α-AlF3(01-12) at its sixfold site, ligand transfer F* + SiCl(CH3)3 → Cl* + SiF(CH3)3, which hands Cl to a top Al atom (originally bonded to 6 F), 1.92 nm² cell by r2SCAN+rVV10 (remark: not checked against measurements) -> adsorption energy before reaction (negative if bound) -1.15 eV, reaction energy (from the separated reactants to the adsorbed products, before desorption) -0.79 eV, reaction energy (from the separated reactants to the separated products, in the surface's lowest form found) -0.04 eV
Si2H6_ads + I_ads → SiH3SiH2_ads + HI_ads on mixed Mo/Si-terminated tetragonal MoSi2(110) by optB88-vdW//rev-vdW-DF2 (remark: not checked against measurements; an adsorbate has partly split) -> reaction energy (each species adsorbed separately) 0.99 eV
cubic Y2O3 (#206), Au_i diffusion, path: the lowest for long-range travel, charge +1 by r2SCAN (remark: not checked against measurements) -> migration barrier 0.68 eV, migration volume (positive if pressure raises the barrier) -1.3 Å³, slope of the migration barrier with tensile biaxial strain in the (001) plane (minimum over orientations) -9 meV/%, slope of the migration barrier with tensile biaxial strain in the (001) plane (maximum over orientations) 42 meV/%, slope of the migration barrier with tensile strain under uniaxial stress along [110] (minimum over orientations) -23 meV/%, slope of the migration barrier with tensile strain under uniaxial stress along [110] (maximum over orientations) 41 meV/%
one Ir atom filling a single Si vacancy in the uppermost plane of the Co/Si-terminated CoSi (100) facet by RPBE on rescaled rev-vdW-DF2 geometries (remark: the same calculation in rev-vdW-DF2 missed its lab check on pure metals) -> segregation energy (from the like site 4.4 Å deep, negative if this site is favored) -0.57 eV
antipolar Pbca Hf0.5Zr0.5O2 (100) slab in vacuum (6 cation layers), 2 HF adsorbed on each side of the slab per 27 Å² cell, Hf and Zr on alternating planes, indexed to a 10.0 × 5.2 × 5.1 Å bulk cell by HSE06 on r2SCAN+rVV10 geometries (remark: not checked against measurements; sensitive to the arrangement of H; the k-mesh can miss a band edge) -> electron affinity (from the bulk band edge, mean of both faces) 3.28 eV
α-GeSe, interstitial lithium atom (Li_i) by HSE06 (remark: the carriers may be the host's own; a lower state may be missing; a further charge may be stable; this method missed its lab check) -> only stable charge 1 e
COOH* → CO2* + H* on Al/Cu-terminated θ-CuAl2(101) by rev-vdW-DF2 -> O-H distance in the transition state (breaking bond) 1.45 Å, magnitude of the transition state's imaginary frequency (rigid slab) 1237 cm-1, net Bader charge on the adsorbate in the transition state -1.33 e, zero-point correction to the forward barrier -0.21 eV
ZrSiO4 (I41/amd), Al on Si's site next to a vacancy of O, charge +2, spin 1/2, about C1 symmetry, nucleus: Zr with 8 O at 2.10 to 2.28 Å, 2.24 Å from the atom with the most spin by r2SCAN on HSE06 geometries -> quadrupole coupling eQVzz/h of ⁹¹Zr 10.3 MHz, net spin on the atom (in its Voronoi cell) -0.013 electrons
CuCl(110), ligand transfer Cl* + Ga(CH3)3 → CH3* + GaCl(CH3)2, which hands CH3 to a top Cu atom (originally bonded to 3 Cl), 1.60 nm² cell by HSE06-D3(BJ)//r2SCAN+rVV10 (remark: not checked against measurements; other bonds change too; the whole slab distorted, so it may not be the real surface) -> reaction energy (from the separated reactants to the adsorbed products, before desorption) -0.15 eV
HfSiO4 (I41/amd), F on O's site next to a vacancy of O, charge -2, spin 1/2, about Cs symmetry by DD-PBE0 on HSE06 geometries -> net spin on all the F atoms 0.00 electrons, net spin on all the Hf atoms 0.49 electrons, net spin on all the O atoms 0.28 electrons, net spin on all the Si atoms 0.24 electrons
(101) surface of α-cristobalite SiO2 with a single-silanol density of 4.9 nm⁻², Al atom (in CH6AlN2; bonded to N and C, and to 2 O of the surface) of the adsorbed product of the step O-AlMe2* + N2H4 → O-AlMe(NHNH2)* + CH4 (earlier: AlMe3 monomer binds at O-H and loses Me as CH4), at a coverage of 0.61/nm² by PBEsol ΔSCF on r2SCAN+rVV10 geometries (remark: not checked against measurements; the product may have lower forms) -> core-level Al 2p3/2 binding-energy shift (relative to Al bonded to 3 C in gaseous AlMe3) 0.13 eV
O interstitial at the SiO2/Si0.75Ge0.25(001) interface (Si0.75Ge0.25 strained to Si), 0.1 Å inside the Si0.75Ge0.25 from interface no. 1, bonded to 2 Si for the 0 charge state, to 2 Si for the -2 charge state by HSE06 (remark: one site in one model) -> net spin moment (charge state 0) 0.00 μB, length of the O atom's shortest bond, to Si (charge state 0) 1.615 Å, intrinsic atomic orbital (IAO) charge of the O atom (charge state 0) -0.90 e
hydroxylated α-Al2O3(0001) termination with 15.3 μ-OH/nm², C atom (in a molecule with no bond to the surface; bonded to 3 H and C) of intact adsorbed BuPO3H2, at a coverage of 0.73/nm² by r2SCAN on r2SCAN+rVV10 geometries -> Bader charge of C (ground state) 0.00 e, Bader charge of C (with the core hole, counting its charge) -1.11 e, adsorbate's gain of Bader electrons with the core hole (which overstates the charge transfer) 0.05
IrSi (iridium silicide) (#62), magnesium incorporated on the iridium sublattice (MgIr) by r2SCAN (remark: not checked against measurements) -> solution energy (against bulk Mg and bulk Ir) 0.70 eV
single tin adatom at an A-type step, with its square microfacet, on Re(0001) by RPBE -> energy at the step's foot relative to the terrace -0.931 eV
the gas-phase protolysis TaH3I2 + H2 → TaH4I + HI by ωB97M-V//ωB97X-D3(BJ) (remark: this method missed its lab check on transition metals' reaction enthalpies) -> reaction enthalpy at 298 K 169.1 kJ/mol, Gibbs energy of reaction at 100 °C and 1 bar 160.2 kJ/mol, Gibbs energy of reaction at 200 °C and 1 bar 157.4 kJ/mol, Gibbs energy of reaction at 300 °C and 1 bar 154.7 kJ/mol, Gibbs energy of reaction at 400 °C and 1 bar 152.0 kJ/mol
pristine Pt(111), surface Pt atom (bonded to H and 9 Pt; level with the adsorbate-free surface's top heavy atom; one of 5 alike) beside reacted SiH4 (split into SiH (on Pt) and 3 × H (on Pt)), at a coverage of 0.94/nm² by RPBE ΔSCF on r2SCAN+rVV10 geometries (remark: its lab check passed, but had no case like this; other products may be lower) -> core-level Pt 4f7/2 binding energy (from the Fermi level, calibrated to one measured line) 70.90 eV, core-level Pt 4f7/2 binding-energy shift (relative to the substrate's own line) -0.16 eV
amorphous ZrO2 film on amorphous Al2O3, Zr atom (bonded to 6 O at 2.04 to 2.24 Å; 3.6 Å from the defect's centre; 3.6 Å into the amorphous ZrO2 from the interface) at an O vacancy (charge 0; 4.2 Å into the amorphous ZrO2 from the interface) in a stack by r2SCAN ΔSCF on HSE06 geometries (remark: atoms' shifts narrowly missed their lab check; one small model of the interface; includes a wider rearrangement of the stack) -> core-level Zr 3d binding-energy shift (relative to the same atom without the defect) -0.68 eV
gaseous AlBr, name: aluminium monobromide by binary-encounter-Bethe (BEB) theory on G0W0 levels//ωB97X-D3(BJ) (remark: not checked against measurements) -> electron-impact ionization rate coefficient (Maxwellian electrons, kT = 2 eV) 5.1e-16 m³/s, electron-impact ionization rate coefficient (Maxwellian electrons, kT = 3 eV) 3.5e-15 m³/s, electron-impact ionization rate coefficient (Maxwellian electrons, kT = 5 eV) 1.9e-14 m³/s, electron-impact ionization rate coefficient (Maxwellian electrons, kT = 10 eV) 7.8e-14 m³/s
amorphous Si40O70 (SiOₓ, x = 1.75), reaction Si-Si + HCl → Si-Cl + H-Si of one molecule with one Si-Si bond, cleaving one typical 2.38 Å bond, attacked Si center with 3 O and 1 Si ligands, leaving Si with 3 O and 1 Si, angles to the bond at the leaving atom 107°, 108° and 118° by transition-state theory on r2SCAN+rVV10 (remark: not checked against measurements; the glass is a bond-switching model; other bonds change too; no tunnelling or back reaction) -> log10 of the prefactor in s⁻¹ (including the zero-point term, 900 °C) 12.3
the fourth transition state in the aqueous cleavage of the Si-N bond of SiF3-NHBH2 (a cluster model of SiBN) by acid hydrolysis with H3O⁺, 3 further explicit waters, etchant at 1 mol/L, associative path; at this point: Si-N breaks and H transfer by ωB97M-V/SMD//B3LYP-D4 -> Si-N Wiberg bond order (bond to the leaving group) 0.06, intrinsic atomic orbital charge on the central Si 2.07 e, intrinsic atomic orbital charge on the leaving N -0.78 e
the reactant complex of the gas-phase ligand exchange WH3(O)F + AlH3 → WH4(O) + AlH2F, singlet by ωB97X-D3(BJ) (ωB97X-V for some structures) -> entropy at 298 K and 1 bar relative to the separated reactants -151.4 J/(mol K)
monoclinic HfO2, copper–barium complex (Cu_i–Ba_Hf), charge +1, spin 1, about C1 symmetry, nucleus: Ba with 8 O at 2.38 to 3.25 Å, part of the defect, 3.16 Å from the atom with the most spin by PBEsol on HSE06 geometries -> quadrupole coupling eQVzz/h of ¹³⁷Ba -122 MHz, net spin on the atom (in its Voronoi cell) 0.028 electrons
Hf0.5Zr0.5O2 (polar orthorhombic Pca2₁) doped with Tm on 6.25% of the cation sublattice and charge-balanced by vacancies on 1.56% of O sites, unstressed, disorder represented by a single Hf15Zr15Tm2O63 quasirandom cell by HSE06 on r2SCAN+rVV10 geometries (remark: not checked against measurements; 4f levels left out) -> theoretical band gap (counting any defect levels) 4.91 eV
amorphous In-Ga-Zn oxide (In:Ga:Zn = 1:3:6), O atom (bonded to 4 Zn; 3.11 Å from the defect) at interstitial H (charge -1; as H on metal; nearest metals Zn at 1.7 Å, Zn at 1.7 Å, Ga at 2.9 Å, Zn at 3.1 Å and Ga at 3.4 Å) by LAK on r2SCAN geometries (remark: such values missed their lab check; a learned potential made the glass; usually not the lowest form at this charge) -> quadrupole coupling C_Q of ¹⁷O 2.26 MHz
V_O with added F near the a-La2O3/a-SiO2 interface, z = 3.1 Å into amorphous La2O3, with z = 0 at interface 1 by HISS (remark: one site in one model; a lower structure may be missing; not checked against measurements) -> passivation reaction energy (negative if exothermic) exchanging atoms with F2 molecules (Fermi level at mid-gap of amorphous La2O3) -4.90 eV, passivation reaction energy (negative if exothermic) from HF, releasing 1/2 H2 (Fermi level at mid-gap of amorphous La2O3) -1.86 eV
Al(C2H5)2F(ads) → Al(C2H5)2(ads) + F(ads) on Al-terminated NiAl(100) by rev-vdW-DF2 -> Al-F distance in the transition state (breaking bond) 2.90 Å, magnitude of the transition state's imaginary frequency (rigid slab) 78 cm-1, net Bader charge on the adsorbate in the transition state -1.50 e, zero-point correction to the forward barrier -0.03 eV
amorphous ternary oxide containing gallium and zinc in a mole ratio of 1 to 2, O atom (bonded to 1 Ga and 2 Zn; 3.82 Å from the defect) at an O vacancy with one H 4.0 Å away (charge -1; as H on metal; the missing O was bonded to 1 Ga and 2 Zn; the metals nearest to the vacant site are Zn at 1.4 Å, Zn at 1.7 Å, Ga at 2.1 Å, Ga at 3.1 Å and Zn at 3.2 Å) by HSE06 on r2SCAN geometries (remark: such values missed their lab check; a learned potential made the glass; metals trap two of the electrons, and in HSE06 such forms are almost never as stable as charge +1) -> quadrupole coupling C_Q of ¹⁷O 4.63 MHz
Si(100)-(2×1), with one H on each dimer atom, etch step (*Si)2(*SiH)Si• + HBr(g) → (*Si)2(*SiH)SiBr + H(g) (the dangling bond taking Br from HBr), 1.18 nm² cell by r2SCAN+rVV10 -> length of the new Si-Br bond in the product 2.25 Å
the aqueous cleavage of the Si-Si bond of SiF3-SiH2OH (a cluster model of silicon) by OH⁻, 3 further explicit waters, etchant at 1 mol/L, associative path by ωB97M-V/SMD//B3LYP-D4 (remark: this method missed its lab check) -> Gibbs energy barrier at 25 °C (largest rise from the reactants or any minimum reached first) 94.7 kJ/mol, log10 of the Eyring rate per bond in s⁻¹ (25 °C, 1 mol/L of etchant) -3.8
bare AlN(10-10), surface Al atom (bonded to 3 N, and to N of the adsorbate; 0.1 Å above the adsorbate-free surface's top heavy atom; one of 2 alike) beside intact adsorbed Hf(NMe2)4, coverage 0.59 per nm² by HSE06 ΔSCF on r2SCAN+rVV10 geometries (remark: its lab check passed, but had no case like this; partly dissociated, with a bond stretched by over 18%; its calibration, in a metal, may not carry over) -> core-level Al 2p3/2 binding energy (from the vacuum level of the adsorbate-free surface, calibrated to one measured line) 77.28 eV
bulk ZnTe (F-43m) in which Li substitutes for 6.25% of the Zn (N_Li = 1.1×10²¹ cm⁻³), ordered neutral dopants, r2SCAN+rVV10 lattice parameters of the pristine host, spin-orbit coupling neglected by HSE06 on r2SCAN geometries (remark: not checked against measurements) -> shift of the valence band edge on doping (aligned at the host's cores) 0.085 eV, spectral weight kept by the valence band edge 98 %, share of the valence band edge on Li 0.5 %, shift of the conduction band edge on doping (aligned at the host's cores) 0.150 eV, spectral weight kept by the conduction band edge 93 %, share of the conduction band edge on Li 0.3 %